Q: What does BEEF-vdW give for filled skutterudite LaFe4Sb12?
A: The ΔHf is -0.14 eV/atom.

Task: estimate the optB88-vdW result for chromium(III) oxychloride (CrOCl) (space group Pmmn).
Answer: ΔHf -1.83 eV/atom
As measured, it has a formation enthalpy of -139 kcal/mol, or -2.01 eV/atom.

Task: estimate the optB86b-vdW result for 1T-platinum disulfide.
Answer: ΔHf -0.41 eV/atom
In the lab, it shows a formation enthalpy of -26.64 kcal/mol, or -0.3851 eV/atom (298 K).

Q: What does revPBE give for potassium tetrasilicate wadeite?
A: The ΔHf is -2.45 eV/atom.
Measurements on K2Si4O9 (phase not stated) find a formation enthalpy of -4315.8 kJ/mol (298 K).

Task: estimate the LAK result for inverse spinel NiFe2O4 (space group Imma).
Answer: ΔHf -1.77 eV/atom
In experiments on NiFe2O4 (Fd-3m), the formation enthalpy is -1084 kJ/mol, or -1.6057 eV/atom (298 K).

Task: estimate the revPBE+D3 result for CeRhIn5 (space group P4/mmm).
Answer: ΔHf -0.42 eV/atom

Q: What does r²SCAN+D3 give for CsB3O5 (space group P212121)?
A: The ΔHf is -2.61 eV/atom.

Q: What does PBEsol give for HfAu (space group P4/nmm)?
A: The ΔHf is -0.57 eV/atom.

Task: estimate the revPBE+D3 result for 2H-tungsten diselenide (space group P6_3/mmc).
Answer: ΔHf -0.57 eV/atom
As measured, WSe2 (P63/mmc) has a formation enthalpy of -190.2 kJ/mol, or -0.6571 eV/atom (298.15 K, third-law evaluation of vapour pressures at 1173-1423 K, uncertainty 10 kJ/mol, Knudsen effusion).

Q: What does MS2 give for silver iodate (AgIO3) (space group Pca2_1)?
A: The ΔHf is -0.30 eV/atom.
When it is measured, the formation enthalpy is -171.1 kJ/mol (298 K).

Q: What does HSE06 give for NaCl-type lanthanum nitride?
A: The ΔHf is -1.38 eV/atom.
When it is measured, the formation enthalpy is -72 kcal/mol (298 K).

Task: estimate the PBEsol result for corundum-type vanadium(III) oxide.
Answer: ΔHf -2.37 eV/atom
In experiments on it, the formation enthalpy is -1218.8 kJ/mol (hexagonal, 298 K).